First-principles data

We ran transition-state theory on rev-vdW-DF2//r2SCAN+rVV10 on AsH3 adsorbed on methyl-terminated amorphous SiO2 with residual OH (2.8 Si-CH3 and 1.4 OH per nm²), a model of SiOCH (1.45 nm² surface unit cell) (remark: not checked against measurements; one patch of a glass that a learned potential made; the slab may have a lower form) and found that its Arrhenius activation energy of molecular desorption (250 °C) is 0.24 eV, its log10 of the rate constant of molecular desorption in s⁻¹ (150 °C) is 11.5, its log10 of the rate constant of molecular desorption in s⁻¹ (250 °C) is 12.0, its log10 of the rate constant of molecular desorption in s⁻¹ (350 °C) is 12.4 and its log10 of the rate constant of molecular desorption in s⁻¹ (450 °C) is 12.6.
We ran transition-state theory on optB88-vdW//r2SCAN+rVV10 on (1-ethyl-1,4-cyclohexadiene)(ethylbenzene)ruthenium adsorbed on a full inhibitor layer of bis(dimethylamino)dimethylsilane (bound by SiMe2(NMe2)2 → SiC6H17N2* + ½ H2; 1.9 per nm²) on bare Ru(0001) (1.57 nm² cell) (remark: not checked against measurements; with estimated vibrations) and found that its Arrhenius activation energy of molecular desorption (250 °C) is 0.87 eV, its log10 of the rate constant of molecular desorption in s⁻¹ (150 °C) is 8.8, its log10 of the rate constant of molecular desorption in s⁻¹ (250 °C) is 10.8 and its log10 of the rate constant of molecular desorption in s⁻¹ (350 °C) is 12.1.
When MoCl5 adsorbed on a full inhibitor layer of HCOOH (bound by HCOOH + OH* → CHO2* + H2O; 4.5 per nm²) on OH-terminated amorphous Al2O3 (7.2 OH nm⁻²) (1.11 nm² surface unit cell) is calculated with transition-state theory on rev-vdW-DF2//r2SCAN+rVV10 (remark: not checked against measurements; one patch of a glass that a learned potential made; the slab has a lower form; with estimated vibrations), the Arrhenius activation energy of molecular desorption (400 °C) is 1.15 eV, the log10 of the rate constant of molecular desorption in s⁻¹ (250 °C) is 7.3, the log10 of the rate constant of molecular desorption in s⁻¹ (400 °C) is 9.9 and the log10 of the rate constant of molecular desorption in s⁻¹ (550 °C) is 11.4.
When bis(cyclopentadienyl)ruthenium adsorbed on a full inhibitor layer of butanal (bound by butanal → C4H8O*; 0.9 per nm²) on amorphous Si3N4 with 4.3×10¹⁴ cm⁻² NH2 and 4.3×10¹⁴ cm⁻² NH (1.16 nm² surface unit cell) is calculated with transition-state theory on optB88-vdW//r2SCAN+rVV10 (remark: not checked against measurements; one patch of a glass that a learned potential made; the slab has a lower form; with estimated vibrations), the Arrhenius activation energy of molecular desorption (250 °C) is 0.95 eV, the log10 of the rate constant of molecular desorption in s⁻¹ (150 °C) is 4.9, the log10 of the rate constant of molecular desorption in s⁻¹ (250 °C) is 7.1 and the log10 of the rate constant of molecular desorption in s⁻¹ (350 °C) is 8.6.